DFT results

FeSbAs [P2$_1$/c, monoclinic]
functional: r²SCAN
mean Bader atomic volume of iron: 12.1 Å^3
mean Bader atomic volume of antimony: 23.0 Å^3
mean Bader atomic volume of arsenic: 20.2 Å^3

PtRh$_2$Ni$_6$La$_3$ [R-3m, rhombohedral]
functional: r²SCAN
mean Bader atomic volume of lanthanum: 19.5 Å^3
mean Bader atomic volume of nickel: 13.8 Å^3
mean Bader atomic volume of rhodium: 16.8 Å^3
mean Bader atomic volume of platinum: 21.1 Å^3

RuV$_3$ [Cmcm, orthorhombic]
functional: r²SCAN
mean Bader atomic volume of vanadium: 11.1 Å^3
mean Bader atomic volume of ruthenium: 19.3 Å^3

Hf$_6$Rb$_2$O$_{13}$ [C2/m, monoclinic]
functional: r²SCAN
mean Bader atomic volume of rubidium: 25.7 Å^3
mean Bader atomic volume of hafnium: 10.5 Å^3
mean Bader atomic volume of oxygen: 15.8 Å^3

Sc3Au2Al [P4/mmm]
functional: r²SCAN
mean Bader atomic volume of scandium: 11.5 Å^3
mean Bader atomic volume of gold: 28.3 Å^3
mean Bader atomic volume of aluminum: 25.2 Å^3

CrNb$_2$Si$_2$ [P4/mbm, tetragonal]
functional: r²SCAN
mean Bader atomic volume of niobium: 14.9 Å^3
mean Bader atomic volume of chromium: 12.7 Å^3
mean Bader atomic volume of silicon: 16.5 Å^3

C3H9AsN6O4 [P-1]
functional: r2SCAN+rVV10
mean Bader atomic volume of carbon: 4.5 Å^3
mean Bader atomic volume of hydrogen: 2.4 Å^3
mean Bader atomic volume of arsenic: 8.1 Å^3
mean Bader atomic volume of oxygen: 17.4 Å^3
mean Bader atomic volume of nitrogen: 15.8 Å^3

Pa$_2$LiKS$_5$ [I4/mcm, tetragonal]
functional: r²SCAN
mean Bader atomic volume of potassium: 20.7 Å^3
mean Bader atomic volume of lithium: 3.5 Å^3
mean Bader atomic volume of protactinium: 19.0 Å^3
mean Bader atomic volume of sulfur: 28.2 Å^3

Au$_2$La$_8$Si [C2/m, monoclinic]
functional: r²SCAN
mean Bader atomic volume of lanthanum: 29.0 Å^3
mean Bader atomic volume of gold: 36.5 Å^3
mean Bader atomic volume of silicon: 35.6 Å^3

In$_2$Cu$_4$VTi [P4/mmm, tetragonal]
functional: r²SCAN
mean Bader atomic volume of titanium: 10.8 Å^3
mean Bader atomic volume of vanadium: 12.2 Å^3
mean Bader atomic volume of copper: 15.0 Å^3
mean Bader atomic volume of indium: 17.9 Å^3

C14 Be$_2$Mo [P6$_3$/mmc, hexagonal]
functional: r²SCAN
mean Bader atomic volume of molybdenum: 17.7 Å^3
mean Bader atomic volume of beryllium: 6.2 Å^3

KHIBr [Pm, monoclinic]
functional: r2SCAN+rVV10
mean Bader atomic volume of potassium: 22.8 Å^3
mean Bader atomic volume of hydrogen: 5.0 Å^3
mean Bader atomic volume of iodine: 56.1 Å^3
mean Bader atomic volume of bromine: 43.8 Å^3

Mg$_2$K$_2$SbAs [P4mm, tetragonal]
functional: r2SCAN+rVV10
mean Bader atomic volume of potassium: 23.7 Å^3
mean Bader atomic volume of magnesium: 7.3 Å^3
mean Bader atomic volume of antimony: 58.5 Å^3
mean Bader atomic volume of arsenic: 52.4 Å^3

ReO3-type ferric fluoride [Pm-3m, cubic]
functional: r2SCAN+U
mean Bader atomic volume of iron: 7.1 Å^3
mean Bader atomic volume of fluorine: 15.2 Å^3

ZnNi7Fe16O32 [P1]
functional: r2SCAN+U
mean Bader atomic volume of zinc: 10.6 Å^3
mean Bader atomic volume of nickel: 8.4 Å^3
mean Bader atomic volume of iron: 8.3 Å^3
mean Bader atomic volume of oxygen: 12.0 Å^3

Fe-langasite NbFe$_3$Sr$_3$Si$_2$O$_{14}$
functional: r2SCAN+U
mean Bader atomic volume of strontium: 17.3 Å^3
mean Bader atomic volume of iron: 8.7 Å^3
mean Bader atomic volume of niobium: 8.8 Å^3
mean Bader atomic volume of silicon: 2.9 Å^3
mean Bader atomic volume of oxygen: 15.4 Å^3

SnHgRb$_2$Br$_6$ [R-3, rhombohedral]
functional: r2SCAN+rVV10
mean Bader atomic volume of rubidium: 31.4 Å^3
mean Bader atomic volume of mercury: 21.1 Å^3
mean Bader atomic volume of tin: 21.8 Å^3
mean Bader atomic volume of bromine: 40.3 Å^3

Sr2PbUS6 [R3]
functional: r2SCAN+rVV10
mean Bader atomic volume of strontium: 20.2 Å^3
mean Bader atomic volume of lead: 23.8 Å^3
mean Bader atomic volume of uranium: 17.4 Å^3
mean Bader atomic volume of sulfur: 32.5 Å^3

Zr2TiS6 [C2/m]
functional: r2SCAN+rVV10
mean Bader atomic volume of zirconium: 12.2 Å^3
mean Bader atomic volume of titanium: 8.9 Å^3
mean Bader atomic volume of sulfur: 27.0 Å^3

Rh$_4$YB [P6/mmm, hexagonal]
functional: r²SCAN
mean Bader atomic volume of yttrium: 14.6 Å^3
mean Bader atomic volume of rhodium: 17.1 Å^3
mean Bader atomic volume of boron: 7.0 Å^3

La6FeSn2 [P-62m]
functional: r²SCAN
mean Bader atomic volume of lanthanum: 28.4 Å^3
mean Bader atomic volume of iron: 30.4 Å^3
mean Bader atomic volume of tin: 42.6 Å^3

WFe14Ge [Cmmm]
functional: r²SCAN
mean Bader atomic volume of tungsten: 15.2 Å^3
mean Bader atomic volume of iron: 11.6 Å^3
mean Bader atomic volume of germanium: 14.7 Å^3

PdNi$_4$La$_2$Ge$_3$ [P-4m2, tetragonal]
functional: r²SCAN
mean Bader atomic volume of lanthanum: 20.4 Å^3
mean Bader atomic volume of nickel: 14.4 Å^3
mean Bader atomic volume of palladium: 18.6 Å^3
mean Bader atomic volume of germanium: 18.1 Å^3

Sr2MnGaO5 [Fmmm]
functional: r2SCAN+U
mean Bader atomic volume of strontium: 15.7 Å^3
mean Bader atomic volume of manganese: 8.1 Å^3
mean Bader atomic volume of gallium: 9.9 Å^3
mean Bader atomic volume of oxygen: 14.2 Å^3

TaLiNa$_2$S$_4$ [P-42m, tetragonal]
functional: r2SCAN+rVV10
mean Bader atomic volume of sodium: 11.0 Å^3
mean Bader atomic volume of lithium: 3.8 Å^3
mean Bader atomic volume of tantalum: 14.7 Å^3
mean Bader atomic volume of sulfur: 41.5 Å^3

RhScAs [P-62m, hexagonal]
functional: r²SCAN
mean Bader atomic volume of scandium: 10.7 Å^3
mean Bader atomic volume of rhodium: 18.7 Å^3
mean Bader atomic volume of arsenic: 19.6 Å^3

IrRuScSi [F-43m, cubic]
functional: r²SCAN
mean Bader atomic volume of scandium: 8.6 Å^3
mean Bader atomic volume of ruthenium: 16.5 Å^3
mean Bader atomic volume of iridium: 19.7 Å^3
mean Bader atomic volume of silicon: 11.8 Å^3

Sn$_{10}$Ni$_4$Yb$_5$ [P4/mbm, tetragonal]
functional: r²SCAN
mean Bader atomic volume of ytterbium: 17.4 Å^3
mean Bader atomic volume of nickel: 16.7 Å^3
mean Bader atomic volume of tin: 27.0 Å^3

CsSi [I41/acd]
functional: r²SCAN
mean Bader atomic volume of cesium: 40.0 Å^3
mean Bader atomic volume of silicon: 35.6 Å^3

Au$_7$AgBa$_2$ [P-4m2, tetragonal]
functional: r²SCAN
mean Bader atomic volume of barium: 26.0 Å^3
mean Bader atomic volume of silver: 20.8 Å^3
mean Bader atomic volume of gold: 24.4 Å^3

dimagnesium silicate [I-42d, tetragonal]
functional: r²SCAN
mean Bader atomic volume of magnesium: 5.0 Å^3
mean Bader atomic volume of silicon: 2.7 Å^3
mean Bader atomic volume of oxygen: 16.2 Å^3

Y2Bi [I4/mmm]
functional: r2SCAN+rVV10
mean Bader atomic volume of yttrium: 21.6 Å^3
mean Bader atomic volume of bismuth: 44.9 Å^3